Computed values

r2SCAN meta-GGA run on Y2ScGa2 in C2/m finished: on-site magnetic moment m_Sc = 0.12 Bohr magnetons